Computed values

inward diffusion of Cl at the Al-terminated θ-CuAl2(001) surface, 1.4 Cl atoms/nm², from its most stable site up to 2.15 Å deep to that 2.15 to 5 Å deep by RPBE on rescaled rev-vdW-DF2 geometries (remark: not checked against measurements) → overall barrier (without zero-point energy) 0.64 eV